First-principles data

crystal & case & functional & remark & Arrhenius activation energy for reaction from the adsorbed state (250 °C) [eV] & log10(k/s⁻¹) from the adsorbed state at 250 °C & log10 of the reverse rate constant in s⁻¹ at 250 °C & −kB d ln k_des/d(1/T) of the gaseous product at 250 °C [eV] & log10(k_des/s⁻¹) of the gaseous product at 250 °C & log10 of the probability of reaction per gas-surface collision at 250 °C \\
\hline
methylated a-SiO2 (SiOCH model) with 2.8 Si-CH3 and 1.4 OH per nm² & reaction C3H9Si* + NH3 → C3H11NSi + H* at a full inhibitor layer of (dimethylamino)trimethylsilane (bound by SiMe3(NMe2) + H* → SiC3H9* + C2H7N; 0.7 per nm²), 1.45 nm² supercell, gas pressure 10 Pa & transition-state theory on ωB97M-V//r2SCAN+rVV10 & r2SCAN+rVV10 missed its lab check on layers' densities and losses; one patch of a glass that a learned potential made; the slab may have a lower form & 1.43 & -3.9 & 3.3 & 0.73 & 10.9 & -15.6 \\